Computed values

Formula & Symmetry & Functional & Average volume per atom [Å^3/atom] \\
\hline
Ba$_{4}$Mg$_{3}$ & R$\bar{3}$m, rhombohedral & r²SCAN & 48 \\
ordered Ba$_{0.5}$Ca$_{0.5}$Cu$_{5}$ & Pmmm, orthorhombic & r²SCAN & 16 \\